* (010)-oriented Y2Hf2O7 surface (No. 12), 14.1 Å film: DFT-LDA electron affinity 2.14 eV
* (10-10)-oriented NaSnSb surface (No. 186), 3.7 Å film: DFT (PBEsol) electron affinity 4.10 eV
* (11-20)-oriented ZnSiSb2 surface (No. 160), 8.6 Å film: DFT (PBE) electron affinity 4.51 eV
* (010)-oriented GeSi2N4 surface (No. 11), 7.4 Å film: DFT (PBEsol) electron affinity 4.80 eV
* SnSb2Te4 (No. 166), sheet, 1 layer: DFT-LDA electron affinity 4.44 eV
* (110)-oriented ScInN2 surface (No. 123), 9.1 Å film: DFT-LDA electron affinity 4.04 eV
* InBi, (110) film, about 10 Å thick, with P for the outermost Bi: PW91 electron affinity 4.55 eV
* (100)-oriented Si surface (No. 12), 10.4 Å film, hydrogen-capped: HSE06@PBE electron affinity 3.46 eV
* (001)-oriented cubic ZrOS surface, 5.7 Å film: DFT-LDA electron affinity 3.54 eV
* (11-20)-oriented InAl2P3 surface (No. 156), 6.0 Å film: DFT-LDA electron affinity 5.14 eV
* (001)-oriented HfTiO4 surface (No. 13), 10.1 Å film: DFT (PBE) electron affinity 3.77 eV
* (10-10)-oriented HgS surface (No. 186), 3.6 Å film: DFT (PBEsol) electron affinity 4.29 eV
* (110)-oriented zircon-type ScAsO4 surface (No. 141), 9.7 Å film: DFT (PBE) electron affinity 4.69 eV
* (100)-oriented Pb6S3Se2Te surface (No. 12), 12.8 Å film: DFT (PBE) electron affinity 3.51 eV
* CdHgS2 (P3m1), (11-20) surface, 6.3 Å film: HSE06@PBE electron affinity 4.12 eV
* (110)-oriented SrCaPBr surface (No. 123), 6.1 Å film: DFT (PBEsol) electron affinity 2.67 eV
* rutile (TiO2), (100) surface plane, 11.5 Å film: DFT (PBE) electron affinity 5.61 eV [measured: TiO2 (rutile, P42/mnm): electron affinity 3.9 eV (approximate)]
* (11-20)-oriented HfTiSi2C4 surface (No. 156), 4.9 Å film: DFT (PBE) electron affinity 3.87 eV
* (001)-oriented rocksalt PbTe surface (No. 225), 9.6 Å film: DFT (PBEsol) electron affinity 3.79 eV [measured: PbTe (Fm-3m): electron affinity 4.6 eV]
* (010)-oriented Cd4SSeTe2 surface (No. 8), 4.4 Å film: DFT (PBE) electron affinity 3.48 eV
* (110)-oriented zincblende SiGe surface, 9.8 Å film, hydrogen-capped: revTPSS electron affinity 3.54 eV
* (11-20)-oriented CdHgSSe surface (No. 160), 4.2 Å film: DFT (PBEsol) electron affinity 4.09 eV
* (110)-oriented BaThTe4 surface (No. 12), 11.4 Å film: r2SCAN+D4 electron affinity 3.57 eV
* (010)-oriented In2GaAlSb4 surface (No. 8), 4.5 Å film: r2SCAN+D3(BJ) electron affinity 3.72 eV
* rhombohedral MoS2, sheet, 2 layers: DFT-LDA (remark: doubtful) electron affinity 4.45 eV [measured: MoS2 (P63/mmc): electron affinity 4 eV]
* GeBi2Te4 (R-3m), sheet, 2 layers: DFT-LDA electron affinity 4.51 eV
* (010)-oriented Na2MnCl4 surface (No. 55), 17.6 Å film: r2SCAN meta-GGA electron affinity 2.61 eV
* (11-20)-oriented PbSnSSe surface (No. 160), 8.5 Å film: HSE06 hybrid DFT electron affinity 3.36 eV
* ZnSe (No. 129), sheet, 4 layers: PBE+D3 electron affinity 3.93 eV [measured: ZnSe (cubic, F-43m): electron affinity 4.09 eV]
* (10-11)-oriented corundum-type In2O3 surface, 6.9 Å film: DFT (PBE) electron affinity 6.22 eV [measured: In2O3 (Ia-3): electron affinity 4.5 eV]
* (001)-oriented GeSiO4 surface (No. 5), 6.3 Å film: HSE06@PBE electron affinity 4.47 eV
* (110)-oriented zincblende SiC surface, 6.2 Å film, hydrogen-capped: PBE+D3(BJ) electron affinity 2.46 eV